Relaxed structures from a DFT study of La on Hf's site next to interstitial H in HfZrO4 (Pc); polar orthorhombic phase, Hf and Zr in alternate (001) planes

They can include metastable forms, forms that only their symmetry keeps from distorting, and reference structures, such as a clean host or a free molecule. Many lattices were held, and may come from another functional. Learned potentials proposed many of the starting structures, and made any amorphous part.

A supercell with the defect (1 H, 23 Hf, 1 La, 96 O and 24 Zr atoms, charge -1, net moment 1 μB), relaxed in HSE06:
145
Lattice="-5.2731 -10.1022 5.0861 -5.25 5.0511 -10.1482 5.2808 -5.0511 -10.1641" pbc="T T T"
Zr -0.138 -1.24 -17.725
O -1.333 -4.807 -16.503
O -1.382 0.194 -16.445
O -0.695 -2.183 -15.885
Hf -2.347 -6.056 -15.195
Hf 0.252 -3.86 -15.242
Hf -2.43 -1.166 -15.204
O -3.808 -5.207 -13.96
O -1.167 -4.804 -13.964
O -3.811 -0.168 -13.957
O -1.183 0.196 -13.945
O -1.882 -7.181 -13.453
O -4.553 -2.871 -13.414
O 0.716 -2.868 -13.427
O -1.934 -2.147 -13.386
O -4.501 -7.889 -13.135
Zr -2.777 -8.958 -12.722
Zr -0.151 -6.251 -12.69
Zr 2.472 -3.867 -12.7
Zr -2.776 -3.844 -12.66
Zr -0.139 -1.17 -12.694
Zr -2.772 1.2 -12.657
Zr -5.418 -6.214 -12.641
O 3.731 -5.015 -11.486
O -4.021 -10.297 -11.363
O -1.35 -9.934 -11.429
O -4.034 -5.222 -11.394
O 1.183 -5.224 -11.41
O -1.415 -4.869 -11.413
O -4.022 -0.192 -11.405
O -1.385 0.19 -11.401
O -0.703 -7.244 -10.867
O -3.341 -2.855 -10.852
O 1.941 -2.857 -10.878
O -5.969 -2.207 -10.88
O -0.703 -2.196 -10.878
O -5.986 -7.226 -10.83
O -3.332 2.166 -10.817
O -3.308 -7.93 -10.738
Hf -2.445 -11.255 -10.168
Hf 0.185 -8.945 -10.189
Hf 0.183 -3.878 -10.156
Hf -5.061 -8.92 -10.149
Hf 2.771 -6.282 -10.138
Hf -2.443 -6.234 -10.138
Hf -5.068 -3.871 -10.136
Hf -2.426 -1.172 -10.149
Hf -5.068 1.167 -10.121
O -3.834 -10.29 -8.868
O -1.22 -9.895 -8.923
O 1.381 -5.265 -8.893
O -3.832 -5.236 -8.883
O -6.462 -4.88 -8.899
O -1.201 -4.856 -8.887
O -3.811 -0.22 -8.887
O -6.456 0.13 -8.89
O -1.178 0.165 -8.895
O 3.902 -5.025 -8.773
O -1.926 -12.286 -8.393
O 0.693 -7.939 -8.358
O 3.347 -7.336 -8.372
O 0.73 -2.877 -8.356
O -7.158 -2.202 -8.358
O -4.587 -7.926 -8.304
O -7.21 -7.208 -8.321
O -1.93 -7.189 -8.302
O -4.551 -2.888 -8.333
O -1.912 -2.184 -8.349
O -4.59 2.071 -8.272
Zr -0.176 -11.254 -7.67
Zr -8.017 -3.927 -7.701
Zr -2.799 -8.893 -7.628
Zr 2.466 -8.946 -7.632
Zr -5.414 -6.232 -7.589
Zr -0.151 -6.237 -7.61
Zr -2.77 -3.875 -7.61
Zr 2.472 -3.901 -7.621
Zr -5.39 -1.194 -7.598
Zr -0.135 -1.189 -7.618
Zr -2.77 1.171 -7.62
O -1.4 -9.784 -6.362
O -9.178 -5.308 -6.399
O -4.033 -10.271 -6.326
O 1.258 -10.292 -6.343
O -4.023 -5.232 -6.332
O 1.236 -5.235 -6.334
O -1.391 -4.857 -6.333
O -6.632 -4.801 -6.335
O -3.997 -0.196 -6.328
O -1.386 0.182 -6.336
O -0.782 -12.083 -5.936
O -8.417 -2.759 -5.855
O -3.358 -7.892 -5.783
O 1.925 -7.908 -5.795
O -5.993 -7.231 -5.792
O -0.689 -7.208 -5.758
O -3.326 -2.864 -5.792
O 1.915 -2.858 -5.811
O -0.702 -2.196 -5.802
O -3.336 2.198 -5.799
O -5.911 -2.123 -5.745
Hf -2.454 -11.223 -5.107
Hf -5.086 -8.906 -5.066
Hf 0.185 -8.917 -5.086
Hf -2.438 -6.225 -5.074
Hf -5.062 -3.859 -5.067
Hf 0.189 -3.875 -5.07
H -8.062 -3.386 -5.134
Hf -2.43 -1.18 -5.072
La 0.049 -13.929 -4.999
Hf -7.726 -6.189 -5.049
O -3.83 -10.282 -3.805
O -1.212 -9.916 -3.825
O -3.811 -5.228 -3.821
O -6.42 -4.919 -3.815
O -1.185 -4.875 -3.815
O -3.825 -0.187 -3.809
O -1.189 0.177 -3.814
O -9.136 -5.476 -3.667
O -1.862 -12.356 -3.369
O -4.55 -7.933 -3.267
O -7.165 -7.274 -3.257
O -1.934 -7.219 -3.259
O -4.551 -2.887 -3.251
O 0.704 -2.877 -3.263
O -1.914 -2.208 -3.296
Zr -2.79 -8.914 -2.532
Zr -5.413 -6.25 -2.526
Zr -0.147 -6.232 -2.536
Zr -2.774 -3.886 -2.545
Zr -0.159 -1.196 -2.515
O -4.045 -10.284 -1.272
O -1.424 -9.921 -1.257
O -4.019 -5.259 -1.269
O -1.399 -4.873 -1.259
O -3.351 -7.924 -0.698
O -5.98 -7.244 -0.7
O -3.368 -2.887 -0.734
O -0.713 -2.21 -0.694
Hf -2.466 -11.297 -0.001
Hf -5.098 -8.931 0.007
Hf -2.439 -6.237 0
O -3.857 -10.293 1.217
O -3.847 -5.24 1.239
O -4.558 -7.936 1.847
